Simulation summary

Si: silicon with 1 B and 1 Si added, structure 70493e was studied in r2SCAN, where its energy from the start equals -0.16 eV.